Computed values

DFT (r2SCAN) gives Zn6Te5S in I222 a formation energy of -0.44 eV/atom.